Computed values

Crystal	Case	Functional	Remark	Core-level O 1s binding energy (from the vacuum level of the adsorbate-free surface, calibrated to one measured line) [eV]	Core-level O 1s binding-energy shift (relative to the substrate's own line) [eV]	Initial-state part of the O 1s shift (relative to the substrate's own line) [eV]	Final-state (screening) part of the O 1s shift (relative to the substrate's own line) [eV]
(101)-oriented α-cristobalite SiO2 with a single-silanol surface concentration of 4.9 × 10¹⁴ cm⁻²	surface O atom (bonded to Si, and to Hf of the adsorbate; 0.3 Å below the adsorbate-free surface's top heavy atom) beside the adsorbed product of the step O-Hf(C5H5)(NMe2)2* + H → O-Hf(C5H5)(NMe2)* + HNMe2 (earlier: HfCp(NMe2)3 binds at O-H and loses NMe2 as HNMe2), adsorbate coverage of 0.61 per nm²	r²SCAN ΔSCF on r²SCAN+rVV10 geometries	its lab check passed, but had no case like this; the product may have lower forms	536.44	-1.53	-0.86	-0.67
OH-terminated amorphous HfO2 (6.7 OH nm⁻²)	surface O atom (bonded to H and Hf, and to Sn of the adsorbate; donating an H bond to O; 1.7 Å below the adsorbate-free surface's top heavy atom; one of 2 alike) beside reacted Sn(NMe2)4 (turned into C8H25N4Sn (with H from the slab, on Hf and O)), adsorbate coverage of 0.84 per nm²	r²SCAN ΔSCF on r²SCAN+rVV10 geometries	its lab check passed, but had no case like this; one small patch, and a learned potential made the glass; other products may be lower	536.21	1.87	1.08	0.79